Calculated properties

gas-phase reaction Si(OCH3)4 + N2H4 → Si(NHNH2)(OCH3)3 + CH3OH by ωB97X-D3(BJ) => length of the newly formed Si–N bond in the first product 1.70 angstrom, MBO of the newly formed Si–N bond in product 1 1.29, q_Si (Hirshfeld, product 1) 0.52 e, H-O distance (new bond, second product) 0.96 angstrom, Mayer bond order of the new H-O bond in the second product 0.98